Calculated properties

[r2SCAN+rVV10] Pt3Se4 (R-3m), no spin: atomic volume = 20.0 Å^3/atom
[r2SCAN+rVV10] SnGeN2 (I-42d): atomic volume = 14.2 Å^3/atom